At the DFT-LDA level, Hf2MnAu9 in P4/mmm shows a density of electronic states g(E) within roughly 0.4 eV on either side of the Fermi level of 0.848 states/eV per atom, a spin polarization near E<sub>F</sub> of -19.35 % and a maximum local spin moment of 4.212 μ_B.

At the WC level, Ta<sub>4</sub>WCr<sub>3</sub>N<sub>4</sub> in Amm2 shows a density of electronic states g(E) within roughly 0.4 eV on either side of the Fermi level of 0.339 states/eV per atom.